DFT results

Q: What does HSE12s give for NiCu₃V₁₂ in I4/mmm (in the unit cell of Ti₁₂Cu₃Ni)?
A: The density of electronic states g(E) within roughly 0.4 eV on either side of the Fermi level is 1.003 states/eV per atom.

Task: estimate the PBEsol result for W₂TiTaSi₄C₈ in Cm.
Answer: density of electronic states g(E) within roughly 0.4 eV on either side of the Fermi level 0.339 states/eV per atom

Task: estimate the r2SCAN result for ordered Rh₅Sn₀.₅Ge₂.₅ in Pm ((001)-plane biaxial strain: +1.5%).
Answer: density of electronic states g(E) within roughly 0.4 eV on either side of the Fermi level 0.524 states/eV per atom, E_strain 4.937 meV/atom and direction-averaged in-plane stress σip (positive for tension) 3.555 GPa

Task: estimate the r2SCAN result for NiCo₂Ir₁₂ in I4/m ((001)-plane biaxial strain: -0.8%).
Answer: density of electronic states g(E) within roughly 0.4 eV on either side of the Fermi level 0.924 states/eV per atom, spin polarisation of the electronic states near the Fermi level -10.90 % and maximum atom-resolved spin moment 1.977 μ_B